{"formula": "Si⁰–Si²⁺–O diffusion pathway for beryllium at the interface between (001) silicon and SiO2 (model A, entry 12: Si–Si = 2.33 Å, Si–O–Si = 138°) subjected to -3.5% strain", "xc": "PET-MAD (a learned potential)", "energy after the jump minus energy before [eV]": 0.220, "migration barrier height ΔE_m [eV]": 0.962}
{"formula": "Si0.5Ge0.5/amorphous Ti0.62(Si,Ge)0.38 interface (sample 3) with P in place of Si at site 1 of layer 5 (neighboring atoms: 1 Ge and 3 Si)", "xc": "r2SCAN (VASP, relaxed, force limit: 0.01, k points: 4)", "energy change on segregation from the bulk [eV]": -0.714, "change in n-type Schottky barrier height [eV]": -0.665, "volume change on adding the dopant [Å³]": -2.33}
{"formula": "chemisorbed oxygen on Cd/Mg(0001) capped with one monolayer of Mg", "xc": "PET-MAD (a learned potential)", "adsorption energy of atomic oxygen at 1/4 monolayer coverage [eV]": -5.40, "differential E_ad of O (θ from 1/4 to 1/2 ML) [eV]": -5.64, "adsorption energy of oxygen on increasing the coverage from 1/2 to 1 ML [eV]": -5.88, "perpendicular O vibrational frequency at 1/4 ML [cm-1]": 148}
{"formula": "Σ = 19 (331) cobalt grain boundary with a substitutional fluorine solute on the expanded site", "xc": "PET-OMATPES (a learned potential)", "E_seg per defect [eV]": -2.54, "grain-boundary energy γ_GB [J/m²]": -1.65, "grain boundary expansion [Å]": 0.905}
{"formula": "Cu Σ3(111) with substitutional S at one expanded GB site and a vacancy at one compressed GB site in a cell of 7 times the boundary area", "xc": "r2SCAN (CP2K, on a learned potential's structure)", "specific resistance [fΩ m²]": 0.4083}
{"formula": "chemisorbed oxygen on two monolayers of Pt on Nb(110) at +2% strain", "xc": "BEEF-vdW (Quantum ESPRESSO, free layers: 2, layers: 4)", "adsorption energy of atomic oxygen at 1/4 monolayer coverage [eV]": -1.69, "differential E_ad of O (θ from 1/4 to 1/2 ML) [eV]": -0.969, "adsorption energy of oxygen on increasing the coverage from 1/2 to 1 ML [eV]": 0.0249}
{"formula": "P in a void on the film side of the a-Ti0.50Si0.50/Si interface (sample 17, site 3, coordinated by 4 Ti and 4 Si)", "xc": "a tunnelling model on HSE06 + spin-orbit coupling", "log₁₀ of the contact resistance-area product in Ω·cm²": -8.90}
{"formula": "indium impurity occupying silicon site 1 in plane 4, surrounded by 4 Si, at an amorphous Ti0.50Si0.50 contact on silicon (sample 11)", "xc": "HSE06 (our DFT code, unrelaxed)", "energy change on segregation from the bulk [eV]": -0.94, "change in n-type Schottky barrier height [eV]": 0.653}
{"formula": "a Σ27(115) grain boundary in Rh with O in hole 1 and Cl for its roomy atom", "xc": "r2SCAN meta-GGA", "E_seg per defect [eV]": -2.11, "grain-boundary energy γ_GB [J/m²]": -2.19, "grain boundary expansion [Å]": 1.56, "specific resistance [fΩ m²]": 0.6701}
{"formula": "O2 on 1/4 ML O/Cu(111)", "xc": "PET-MAD (a learned potential)", "dissociation barrier of O2 [eV]": 0.00, "O2 dissociative adsorption energy E_ads [eV]": -2.24}
{"formula": "F diffusion along the Si⁰–Si³⁺–O pathway at a thick Si(001)/SiO2 interface (model H, entry 22, Si–Si distance 2.42 Å, Si–O–Si angle 142°)", "xc": "PET-MAD (a learned potential)", "energy after the jump minus energy before [eV]": 0.482, "migration barrier height ΔE_m [eV]": 2.24}
{"formula": "oxygen chemisorbed on a one-atom-thick iridium overlayer on the (0001) face of osmium", "xc": "the mean of r2SCAN and BEEF-vdW", "adsorption energy of atomic oxygen at 1/4 monolayer coverage [eV]": -1.47, "differential E_ad of O (θ from 1/4 to 1/2 ML) [eV]": -1.21, "adsorption energy of oxygen on increasing the coverage from 1/2 to 1 ML [eV]": -0.258, "work function change at 1/4 ML [eV]": 0.50, "perpendicular O vibrational frequency at 1/4 ML [cm-1]": 491, "E(swapped) − E(unswapped) for the top two layers under oxygen [eV atom⁻¹]": -0.044}
{"formula": "wide sample 5 of Si0.5Ge0.5 contacted by amorphous Ti0.50(Si,Ge)0.50 with S substituted for Si at site 4 of plane 5 (coordination: 4 Si)", "xc": "PET-MAD (a learned potential, unrelaxed)", "energy change on segregation from the bulk [eV]": -0.13}
{"formula": "Ga_Si in the film at the a-Ti0.50Si0.50/Si interface (sample 15, site 12, neighbors: 7 Ti, 2 Si)", "xc": "PET-MAD (a learned potential, unrelaxed)", "energy change on segregation from the bulk [eV]": -0.349}
{"formula": "a Σ19(331) grain boundary in Co with N in hole 1", "xc": "PET-OMATPES (a learned potential)", "E_seg per defect [eV]": -0.65, "grain-boundary energy γ_GB [J/m²]": 0.607, "grain boundary expansion [Å]": 0.405}
{"formula": "P hopping along Si³⁺-O-Si⁴⁺ at a thick Si(001)/SiO2 interface, model D (across 22: Si-O-Si 152°) at +4.0% strain", "xc": "PET-MAD (a learned potential)", "E_form vs. the atom in crystalline Si [eV]": 2.36, "energy after the jump minus energy before [eV]": 0.0515}